First-principles data

Calculations on S-for-Si substitutional defect at the coincidence heterointerface between C54 TiSi2(001) and N-terminated TiN(111) (in place of Si, 2.5 Å from the interface plane, 1.38 nm² per solute atom, 7:19 surface-cell supercell match, 4.2° in-plane twist, strain of -3.1% and -3.6% applied to TiN, a < b < c) with r2SCAN (remark: not checked against measurements; an idealized interface, with no sites tried inside the TiN) yield a segregation energy from a substitutional site in bulk TiSi2 (negative if bound) of -0.63 eV.